DFT results

When Pt_Al in Ti2AlN MAX phase (12.5% Pt) is calculated with rMS-RPBEl, the density of electronic states g(E) within roughly 0.4 eV on either side of the Fermi level is 0.421 states/eV per atom.
When Al substituting for Sn (site 2 of 3) in Ir5Sn7 [I4mm] (1 in 21) is calculated with r²SCAN, the density of electronic states g(E) within roughly 0.4 eV on either side of the Fermi level is 0.364 states/eV per atom.
When Ni substituting for Mn (site 1 of 2) in Mn [P63/mmc] (4.17% Ni) is calculated with GGA-PBEsol (remark: doubtful: the average over energy may be far from the value at the Fermi level itself, and can even change the other way), the density of electronic states g(E) within roughly 0.4 eV on either side of the Fermi level is 1.351 states/eV per atom.
We ran HSE on intermetallic Co4Pt5Ni [P4/mmm] and found that its density of electronic states g(E) within roughly 0.4 eV on either side of the Fermi level is 0.415 states/eV per atom, its spin polarization around the Fermi energy is -46.68 % and its maximum spin magnetic moment on a single atom is 2.397 μB.
We ran vdW-DF on lanthanum iridium cobalt phosphide (LaIrCoP2) [I-4m2] and found that its density of electronic states g(E) within roughly 0.4 eV on either side of the Fermi level is 0.696 states/eV per atom.
When Cu_W^{0} (14-fold site) in intermetallic W2RuCuAl4 [Pmm2] (32-atom cell) is calculated with HSE, the density of electronic states g(E) within roughly 0.4 eV on either side of the Fermi level is 0.298 states/eV per atom.
We ran r2SCAN+SOC on La_Ca in strontium calcium gallium silicide (SrCaGaSi) [Amm2] (1 in 7) and found that its density of electronic states g(E) within roughly 0.4 eV on either side of the Fermi level is 0.374 states/eV per atom.
When Cd substituting for Sn in Ba5Al5Sn [P-6m2] (1 in 4) is calculated with r²SCAN, the density of electronic states g(E) within roughly 0.4 eV on either side of the Fermi level is 0.458 states/eV per atom.
When Sr_Ce in magnesium cerium silicide (Mg2CeSi2) [P4/mmm] (25% Sr) is calculated with v2-sregTM, the density of electronic states g(E) within roughly 0.4 eV on either side of the Fermi level is 0.774 states/eV per atom, the spin polarization around the Fermi energy is 50.02 %, the net spin magnetization integrated over the cell is 2.788 μB and the maximum spin magnetic moment on a single atom is 0.847 μB.
We ran r2SCAN+rVV10 on Si_Al in intermetallic Ti3Co4Al [P4/mmm] (1 in 4) and found that its density of electronic states g(E) within roughly 0.4 eV on either side of the Fermi level is 0.407 states/eV per atom, its spin polarization around the Fermi energy is 81.25 %, its net spin magnetization integrated over the cell is 12.74 μB and its maximum spin magnetic moment on a single atom is 1.219 μB.
We ran r2SCAN+SOC on In_Zn in zinc nickel selenide (ZnNi2Se4) [I41/amd] (1 in 4) and found that its density of electronic states g(E) within roughly 0.4 eV on either side of the Fermi level is 0.631 states/eV per atom.
We ran GGA-PBEsol on a neutral Si interstitial in Ca3Cu4Si2 [C2/m] (27-atom cell) and found that its density of electronic states g(E) within roughly 0.4 eV on either side of the Fermi level is 0.404 states/eV per atom.
We ran HSE on yttrium platinum nickel germanide (Y2Pt3NiGe4) [C222] (remark: doubtful: it relaxed to a cell whose proportions differ from the given one's by over 8%) and found that its density of electronic states g(E) within roughly 0.4 eV on either side of the Fermi level is 0.387 states/eV per atom.
When rhodium bismuth phosphide (Rh18BiP11) [C2] is calculated with HISS, the density of electronic states g(E) within roughly 0.4 eV on either side of the Fermi level is 0.256 states/eV per atom.
We ran BLYP on ScFe2Pt9 [P4/mmm] (remark: not the ground state) and found that its density of electronic states g(E) within roughly 0.4 eV on either side of the Fermi level is 0.960 states/eV per atom, its spin polarization around the Fermi energy is -25.26 % and its maximum spin magnetic moment on a single atom is 3.323 μB.
We ran GGA-PBEsol on Li_Pd (site 3 of 5) in intermetallic Pd12Au3Bi [P4/mmm] (1 in 24) and found that its density of electronic states g(E) within roughly 0.4 eV on either side of the Fermi level is 1.023 states/eV per atom.
We ran r2SCAN+SOC on La_Al^{0} (site 1 of 4) in intermetallic SrLa3Al8 [Cm] (36-atom cell) and found that its density of electronic states g(E) within roughly 0.4 eV on either side of the Fermi level is 0.523 states/eV per atom.
We ran HSE on chromium nitride (Cr3N2) [R-3c] and found that its density of electronic states g(E) within roughly 0.4 eV on either side of the Fermi level is 0.603 states/eV per atom.
We ran r²SCAN on silver tin germanide (Ag14SnGe) [Amm2] and found that its density of electronic states g(E) within roughly 0.4 eV on either side of the Fermi level is 0.279 states/eV per atom.
When Hf2TiN3 [P21/m] is calculated with MS-PBEl, the density of electronic states g(E) within roughly 0.4 eV on either side of the Fermi level is 0.350 states/eV per atom.
We ran r²SCAN on Sn_Mg (12-fold site) in anticotunnite Mg2Si (1 in 16) and found that its density of electronic states g(E) within roughly 0.4 eV on either side of the Fermi level is 0.197 states/eV per atom.
We ran GGA-PBEsol on Ni_Ag in intermetallic Mg4Pt2Ag [R-3m] (1 in 4) and found that its density of electronic states g(E) within roughly 0.4 eV on either side of the Fermi level is 0.357 states/eV per atom.
We ran BLYP on La_Ba in barium yttrium copper germanide (BaYCu2Ge2) [P-3m1] (1 in 4) and found that its density of electronic states g(E) within roughly 0.4 eV on either side of the Fermi level is 0.484 states/eV per atom.
We ran GGA-PBEsol on intermetallic Sr3Mg4Au4 [Immm] and found that its density of electronic states g(E) within roughly 0.4 eV on either side of the Fermi level is 0.485 states/eV per atom.
We ran vdW-DF on Vac_Lu^{0} in lutetium iridium boride (LuIr3B2) [P6/mmm] (36-atom cell) and found that its density of electronic states g(E) within roughly 0.4 eV on either side of the Fermi level is 0.358 states/eV per atom.
When YAg6Al4 [P-6m2] is calculated with r²SCAN, the density of electronic states g(E) within roughly 0.4 eV on either side of the Fermi level is 0.323 states/eV per atom.
When Au_Ir^{0} in intermetallic Ir2AuZn3 [Cmmm] (24-atom cell) is calculated with HISS, the density of electronic states g(E) within roughly 0.4 eV on either side of the Fermi level is 0.161 states/eV per atom.
When intermetallic V3Fe4Ga [Pmmm] is calculated with GGA-PBEsol, the density of electronic states g(E) within roughly 0.4 eV on either side of the Fermi level is 1.067 states/eV per atom, the spin polarization around the Fermi energy is 28.94 %, the Hill-averaged shear modulus GH is 92.06 GPa, the aggregate Young's modulus Y (VRH) is 245.1 GPa, the maximum spin magnetic moment on a single atom is 1.107 μB and the ν (Hill average) is 0.331.
We ran TPSS on Vac_Al^{0} in intermetallic Pt6PdAl [P4/mmm] (32-atom cell) and found that its density of electronic states g(E) within roughly 0.4 eV on either side of the Fermi level is 1.009 states/eV per atom.
We ran GGA-PBEsol on intermetallic TaRuCuPt3 [R3m] and found that its density of electronic states g(E) within roughly 0.4 eV on either side of the Fermi level is 0.912 states/eV per atom.
When intermetallic Sr2Ga3Al [P-6m2] is calculated with HSE, the density of electronic states g(E) within roughly 0.4 eV on either side of the Fermi level is 0.318 states/eV per atom.
When Y substituting for Au in A15 V3Au [Pm-3n] (1 in 8) is calculated with r2SCAN+D3(BJ), the density of electronic states g(E) within roughly 0.4 eV on either side of the Fermi level is 1.276 states/eV per atom.